Computed values

According to rev-vdW-DF2//r2SCAN+rVV10, tetrakis(dimethylamido)hafnium adsorbed on a full inhibitor layer of (3-aminopropyl)triethoxysilane (bound by APTES → SiC7H18NO2* + C2H5O*; 1.3 per nm²) on bare (110) face of tungsten (slab cell with a surface area of 1.48 nm²) (remark: not checked against measurements; its electronic state is in doubt; the reference layer relaxed to a lower form) has an adsorption energy for molecular (undissociated) adsorption, negative if favourable of -0.62 eV.

At the HSE06-D3(BJ)//r2SCAN+rVV10 level, octylphosphonic acid adsorbed on amorphous HfO₂ with 6.7 OH per 100 Å² of surface (slab cell with a surface area of 2.39 nm²) (remark: not checked against measurements; one patch of a glass that a learned potential made) shows an adsorption energy for molecular (undissociated) adsorption, negative if favourable of -2.52 eV.

At the r2SCAN+rVV10 level, Co(CO)3(NO) adsorbed on a full inhibitor layer of (dimethylamino)trimethylsilane (bound by SiMe3(NMe2) + H* → SiC3H9* + C2H7N; 2.8 per nm²) on amorphous SiO₂ with 4.1 OH per 100 Å² of surface (slab cell with a surface area of 1.45 nm²) (remark: not checked against measurements; one patch of a glass that a learned potential made; the slab has a lower form) shows an adsorption energy for molecular (undissociated) adsorption, negative if favourable of -0.47 eV.

At the optB88-vdW//r2SCAN+rVV10 level, tris(acetylacetonato)iridium adsorbed on a full inhibitor layer of (dimethylamino)trimethylsilane (bound by SiMe3(NMe2) → SiC5H14N* + ½ H2; 1.9 per nm²) on bare (0001) face of ruthenium (slab cell with a surface area of 1.57 nm²) (remark: not checked against measurements) shows an adsorption energy for molecular (undissociated) adsorption, negative if favourable of -1.06 eV.